Within HSE06 hybrid DFT, PbGeSnSSe2 (Amm2) (remark: doubtful: it includes the strain energy of another functional's geometry) is found to have an energy of mixing from Pb2SnSSe2 and Ge2SnSSe2 in the I4mm structure of 18.62 meV/atom.